1. amorphous Ga-Zn oxide (Ga:Zn = 1:2), O atom (of those within 4 Å) whose 1s level changes most at an O vacancy (charge 0): LAK with a full core hole on r2SCAN geometries (remark: such values missed their lab check; a learned potential made the glass; some sites include a lasting rearrangement of the glass) shift of the centroid of the O K-edge absorption (relative to the same atom without the defect, mean over the 5 sites where it's bonded to 1 Ga and 3 Zn) -0.02 eV, shift of the centroid of the O K-edge absorption (relative to the same atom without the defect, mean over the 8 sites where it's bonded to 4 Zn) -0.01 eV